First-principles data

crystal; system; functional; remark; result
gaseous SnMeEt; name: ethyl(methyl)tin; ωB97M-V//ωB97X-D3(BJ); -; "energy change on structural relaxation of the cation after vertical ionization -0.35 eV; change in anion energy upon geometry optimization from the neutral structure -0.06 eV"
gaseous ZrCl(NH2)3; name: triamidochlorozirconium; ωB97M-V//ωB97X-D3(BJ); -; energy change on structural relaxation of the cation after vertical ionization -0.95 eV
gaseous AlMe2Cl; name: chlorodimethylaluminium (DMAC); ωB97M-V//ωB97X-D3(BJ); -; energy change on structural relaxation of the cation after vertical ionization -0.60 eV
gaseous GeHFCl2; name: dichlorofluorogermane; ωB97M-V//ωB97X-D3(BJ); -; energy change on structural relaxation of the cation after vertical ionization -0.74 eV
gaseous (CF3CO)2O; name: trifluoroacetic anhydride; ωB97M-V//ωB97X-D3(BJ); -; "energy change on structural relaxation of the cation after vertical ionization -0.75 eV; change in anion energy upon geometry optimization from the neutral structure -0.68 eV"
gaseous TaF(OH); name: fluoro(hydroxo)tantalum; ωB97M-V//ωB97X-D3(BJ); a ground state's spin is unsure; "energy change on structural relaxation of the cation after vertical ionization -0.42 eV; change in anion energy upon geometry optimization from the neutral structure 0.00 eV"
gaseous pyrrolidine; -; ωB97M-V//ωB97X-D3(BJ); -; energy change on structural relaxation of the cation after vertical ionization -1.02 eV
gaseous MoCl(NCMe)2; name: bis(acetonitrile)chloromolybdenum; ωB97M-V//ωB97X-D3(BJ); -; energy change on structural relaxation of the cation after vertical ionization -1.04 eV